Simulation summary

1. tetragonal YSc₂InN₄ [No. 111]: HSE (remark: doubtful: it includes the strain energy of another functional's geometry) enthalpy of mixing ΔH_mix from the P-43m end members YSc₃N₄ and YIn₃N₄ -4.078 meV/atom